Computed values

- ZrSnF₆, 2D sheet, strained -0.5% along both in-plane axes: HSE06@PBE theoretical bandgap energy 6.45 eV